{"compound": "Zn18NbW17N36", "space_group": "P-6m2", "method": "r2SCAN meta-GGA", "average volume per atom [Å^3/atom]": 10}
{"compound": "CsBi5S8", "space_group": "C2/m", "method": "the study of doping limits (r²SCAN, against HSE06's band edges)", "n-type Fermi-level pinning position below the conduction band edge [eV]": 0.41}